First-principles data

- BaCaAs2 (P-6m2): r2SCAN+rVV10 and r2SCAN largest longitudinal component of the piezoelectric stress tensor in any direction 0.06 C m⁻², maximum longitudinal piezoelectric strain coefficient 1.4 pC/N, max. shear d coefficient 2.8 pC/N, absolute value of the hydrostatic piezoelectric charge coefficient 0.0 pC/N, longitudinal g_max 15.6 mV m/N, largest squared electromechanical coupling coefficient for thickness vibration 0.1 %